F at an interstitial site in WO3 [P21/c] was studied in DD-RSH-CAM (remark: a lower state may be missing; the guest may have taken a host atom's site; this method missed its lab check), where its highest stable charge state equals 3 e.
An In substitutional on Zr in ordered Hf0.5Zr0.5O2 [Cmmm] was studied in r2SCAN with HSE06 band edges (remark: a further charge may be stable; this method missed its lab check), where its highest stable charge state equals 0.00 e and its lowest thermodynamically stable charge state equals -1 e.